r2SCAN+rVV10 on rescaled PBEsol geometries run on ruthenium (P6_3/mmc, no. 194), adsorbed C* on the (0001) facet, (01-19) vicinal slab, no reconstruction, alternating A/B steps, avg. terrace width 10.5 Å, coverage: 1 C per 8.1 Å of step, site: hcp at B step (close-packed, triangular microfacet), C-Ru bonds: 2 terrace + 1 step foot (remark: not checked against measurements) finished: energy relative to the most stable terrace site = 0.33 eV
LAK on r2SCAN geometries run on a-InGaZnO4 (low density, 5.24 g/cc), O atom (bonded to 3 In; 2.21 Å from the defect) at an O vacancy (charge 0; the missing O was bonded to 3 In and 1 Zn; nearest metals In at 1.5 Å, In at 2.0 Å, Zn at 2.8 Å, In at 2.8 Å and In at 3.3 Å) (remark: such values missed their lab check; a learned potential made the glass) finished: oxygen-17 quadrupolar coupling C_Q = -3.43 MHz
ωB97X-D3(BJ) run on gaseous AlMe3(SMe2)⁺, doublet, cation of: (dimethyl sulfide)trimethylaluminium finished: highest methyl ligand spin population (Hirshfeld) = 0.77, Hirshfeld spin population on the dimethyl sulfide ligand = 0.01
PBEsol on HSE06 geometries run on α-quartz SiO2 (P3221), Sn on Si's site next to interstitial O, charge +1, spin 1/2, about C1 symmetry, nucleus: Si with 4 O at 1.60 to 1.62 Å, 3.5 Å from the atom with the most spin finished: ∫(ρ↑ − ρ↓) dV over the atom's Voronoi cell = 0.000 electrons